Computed values

With PBEsol, we obtain for the band of the symmetric C-H stretch of CH3 bonded to N (2 modes per cell) at the reacting site before the step O-H* + (O)2Hf(C5H5)(NMe2)* → (O)3Hf(C5H5)* + HNMe2 (earlier: HfCp(NMe2)3 binds at O-H and loses NMe2 as HNMe2, then the grafted group loses NMe2 as HNMe2 to another O-H) on amorphous SiO2 with 4.1 OH per nm² (1.5 nm² cell) (remark: not checked against measurements; one small patch, and a learned potential made the glass; rough, from few k-points) an infrared intensity per cell, sum of the two in-plane polarizations of 200 km/mol.